DFT results

Calculations on CdSrCrBiSe$_{6}$ (F$\bar{4}$3m) with WC yield a magnetic moment per atom of 0.3 Bohr magnetons per atom.

Calculations on ScBi$_{2}$FeO$_{6}$ (R3) (ε$_{biax}$ = -2% in the (0001) plane) with HSE06 yield a magnetic moment per atom of 0.5 Bohr magnetons per atom.

With r2SCAN, we obtain for Cu2MnSnTe4 (I-42m) a magnetic moment per atom of 0.6 Bohr magnetons per atom.

Calculations on CoFe (R$\bar{3}$m) with r2SCAN+rVV10 yield a magnetic moment per atom of 2.3 Bohr magnetons per atom. Experiment gives CoFe (Pm-3m) a saturation moment per atom of 2.42 μB (ordered alloy).